Calculated properties

Hg3S2Te (P3m1, No. 156), on the lattice of Cd3S2Te by PBE => ⟨d_NN⟩ 2.609 Å, average nearest-neighbor distance at the 4-coordinate Hg site 2.673 Å
Nb2O5 (Pmmn), +2.4% biaxial strain in the (001) plane, other dimensions held by PBE => ⟨d_NN⟩ 1.884 Å, shortest bond length from O to its first coordination sphere 1.787 Å, maximum first-shell bond length around oxygen 2.275 Å
ordered GaSe0.75S0.25 (P3m1, No. 156), +2.4% shear strain between [11-20] and [0001] by r2SCAN+D3(BJ) => ⟨d_NN⟩ 2.419 Å, shortest bond length from S to its first coordination sphere 2.365 Å, maximum first-shell bond length around sulfur 2.369 Å
titanium tantalum aluminum carbide (TiTa7Al2C6) (P3m1, No. 156), -1.5% biaxial strain in the (0001) plane, other dimensions held by r²SCAN => ⟨d_NN⟩ 2.247 Å, shortest bond length from C to its first coordination sphere 2.098 Å, maximum first-shell bond length around carbon 2.230 Å
strontium aluminum titanium oxide (SrAl2TiO6) (P4/mmm, No. 123), on the lattice of SrAl2ZrO6 by PBEsol => ⟨d_NN⟩ 1.972 Å, average nearest-neighbor distance at the 12-coordinate Ti site 2.485 Å
SrAg2Ga intermetallic (R-3m, No. 166), on the lattice of SrCu2Ga by r²SCAN => ⟨d_NN⟩ 2.694 Å, average nearest-neighbor distance at the 6-coordinate Ag site 2.673 Å
tin molybdenum selenide (SnMoSe4) (P2/m, No. 10), on the lattice of SnMoS4 by rev-vdW-DF2 => ⟨d_NN⟩ 2.543 Å, average nearest-neighbor distance at the 3-coordinate Se site 2.613 Å
CdHg2Zn2Te5 (Imm2), +2.25% uniaxial strain along [100], other dimensions held by PBEsol => ⟨d_NN⟩ 2.743 Å, shortest bond length from Zn to its first coordination sphere 2.667 Å, maximum first-shell bond length around zinc 2.692 Å
ordered W0.5Mo0.5N (Pmm2, No. 25), +1.5% uniaxial strain along [100], other dimensions held by r²SCAN => ⟨d_NN⟩ 2.178 Å, shortest bond length from W to its first coordination sphere 2.156 Å, maximum first-shell bond length around tungsten 2.205 Å
CuFe5Se6 (P-3m1), -3% uniaxial strain along [11-20], other dimensions held by PBEsol => ⟨d_NN⟩ 2.405 Å, shortest bond length from Cu to its first coordination sphere 2.537 Å, maximum first-shell bond length around copper 2.643 Å
SrAlSn intermetallic (P-6m2, No. 187), on the lattice of SrAlGe by PBEsol => ⟨d_NN⟩ 2.783 Å, average nearest-neighbor distance at the 3-coordinate Sn site 2.475 Å
copper aluminum oxide (R-3m, No. 166), on the lattice of CuCrO2 by PBE => ⟨d_NN⟩ 1.926 Å, average nearest-neighbor distance at the 6-coordinate Al site 1.984 Å
ordered PtGe0.5Si0.5 (Pmma, No. 51), +2% biaxial strain in the (001) plane, other dimensions held by r²SCAN => ⟨d_NN⟩ 2.469 Å, shortest bond length from Ge to its first coordination sphere 2.468 Å, maximum first-shell bond length around germanium 2.633 Å
gallium telluride, atomically thin sheet by PBEsol => ⟨d_NN⟩ 2.546 Å, vertical distance between the top and bottom atoms 4.975 Å, cell length a 4.053 Å, average nearest-neighbor distance at the 3-coordinate Te site 2.664 Å
zinc indium aluminum oxide (Zn3InAlO6) (R3m, No. 160), +1.5% uniaxial strain along [11-20], other dimensions held by PBE => ⟨d_NN⟩ 1.983 Å, shortest bond length from In to its first coordination sphere 2.207 Å, maximum first-shell bond length around indium 2.221 Å
lithium hexafluoromolybdate(IV) (P42/mnm, No. 136), on the lattice of Li2CrF6 by PBEsol => ⟨d_NN⟩ 1.937 Å, average nearest-neighbor distance at the 6-coordinate Mo site 1.949 Å
iron diarsenide (Pnnm, No. 58), on the lattice of RuAs2 by LDA => ⟨d_NN⟩ 2.418 Å, average nearest-neighbor distance at the 6-coordinate Fe site 2.422 Å
hexagonal-diamond Ge (P63/mmc), +3.6% shear strain between [11-20] and [0001] by PBE => ⟨d_NN⟩ 2.483 Å, shortest bond length from Ge to its first coordination sphere 2.483 Å, maximum first-shell bond length around germanium 2.508 Å
Ge2NCl, atomically thin sheet, -1% biaxial strain in its plane by PBE => ⟨d_NN⟩ 2.139 Å, vertical distance between the top and bottom atoms 6.620 Å, shortest bond length from Cl to its first coordination sphere 2.492 Å, maximum first-shell bond length around chlorine 2.492 Å
ZrMoN2 (P4/mmm), on the lattice of ZrTiN2 by PBEsol => ⟨d_NN⟩ 2.198 Å, average nearest-neighbor distance at the 6-coordinate Mo site 2.201 Å
Pt2Mo-type MoNi2 (Immm), +2% biaxial strain in the (001) plane, other dimensions held by PBEsol => ⟨d_NN⟩ 2.524 Å, shortest bond length from Ni to its first coordination sphere 2.524 Å, maximum first-shell bond length around nickel 2.642 Å
PbZrO3 (P4mm), +1.5% biaxial strain in the (001) plane, other dimensions held by PBEsol => ⟨d_NN⟩ 2.146 Å, shortest bond length from Zr to its first coordination sphere 1.975 Å, maximum first-shell bond length around zirconium 2.276 Å
CuInAsCl, sheet by LDA => ⟨d_NN⟩ 2.468 Å, vertical distance between the top and bottom atoms 3.960 Å, cell length a 3.991 Å, average nearest-neighbor distance at the 7-coordinate In site 2.933 Å
MgI2O6 (P21), +2.25% shear strain between [010] and [001] by PBE => ⟨d_NN⟩ 1.862 Å, shortest bond length from Mg to its first coordination sphere 2.060 Å, maximum first-shell bond length around magnesium 2.163 Å
Hf3S4Se2 (P-3m1), +0.75% shear strain between [0001] and [1-100] by PBE+D3(BJ) => ⟨d_NN⟩ 2.583 Å, shortest bond length from Se to its first coordination sphere 2.653 Å, maximum first-shell bond length around selenium 2.654 Å
hafnium vanadium sulfide (Hf2VS6), atomically thin sheet by PBEsol => ⟨d_NN⟩ 2.443 Å, vertical distance between the top and bottom atoms 2.986 Å, cell length a 3.475 Å, cell parameter along the b axis 18.05 Å, average nearest-neighbor distance at the 6-coordinate V site 2.394 Å
GaInNAs (R3m, No. 160), +3% shear strain between [0001] and [1-100] by PBE => ⟨d_NN⟩ 2.156 Å, shortest bond length from N to its first coordination sphere 1.963 Å, maximum first-shell bond length around nitrogen 1.963 Å
MoCoZn2 intermetallic (P4/mmm, No. 123), +4.5% shear strain between [001] and [110] by PBE => ⟨d_NN⟩ 2.563 Å, shortest bond length from Mo to its first coordination sphere 2.615 Å, maximum first-shell bond length around molybdenum 2.892 Å
In3La intermetallic (P4/mmm, No. 123), on the lattice of Li3La by PBE => ⟨d_NN⟩ 3.163 Å, average nearest-neighbor distance at the 12-coordinate In site 3.383 Å
mercury copper oxide (HgCuO) (Cmme, No. 67), on the lattice of InCuO by PBEsol => ⟨d_NN⟩ 1.988 Å, average nearest-neighbor distance at the 2-coordinate Hg site 2.345 Å
WSTe (R3m), +0.75% shear strain between [0001] and [1-100] by PBE+D3(BJ) => ⟨d_NN⟩ 2.522 Å, shortest bond length from Te to its first coordination sphere 2.719 Å, maximum first-shell bond length around tellurium 2.721 Å
strontium hafnium ruthenium oxide (Sr2HfRuO6) (I4/m, No. 87), +3.38% shear strain between [110] and [001] by PBE (remark: doubtful: the cells may differ in a second way, such as a distortion that only some of them made, so their differences needn't come from the stated change) => ⟨d_NN⟩ 2.128 Å, shortest bond length from O to its first coordination sphere 1.998 Å, maximum first-shell bond length around oxygen 2.073 Å